Computed values

Crystal & Space group & Functional & Remark & Enthalpy of formation [eV per atom] \\
\hline
monoclinic ScGaO$_3$ & C2/c, No. 15 & SCAN & doubtful: it includes the strain energy of another functional's geometry & -3.01 \\
tetragonal Zr$_4$WC$_4$ & I4/m, No. 87 & DFT-HSE06 & - & -0.78 \\
MgHf3N & Pm-3m & RPA@PBEsol & doubtful: it includes the strain energy of another functional's geometry & -0.60 \\
tetragonal Pd$_2$CuIn & P4/mmm, No. 123 & DFT-PBEsol & - & -0.41 \\
monoclinic BiTeSe$_3$ & P2$_1$/m, No. 11 & DFT-r2SCAN & - & -0.10 \\
monoclinic Zn$_2$Si$_2$As$_3$P & C2, No. 5 & DFT-HSE06 & doubtful: it includes the strain energy of another functional's geometry & -0.31 \\
orthorhombic Ti$_3$Ir$_2$NiGa$_2$Al & Amm2, No. 38 & DFT-PBEsol & - & -0.78 \\
triclinic Sr$_2$IrBiO$_6$ & P$\bar{1}$, No. 2 & DFT (LDA) & not the ground state; doubtful: it includes the strain energy of another functional's geometry & -2.10 \\